CsRbGeCl4 (I4mm) was studied in PET-MAD-S 1.6 (machine-learned potential), where its average volume per atom equals 33.0 Å3/atom.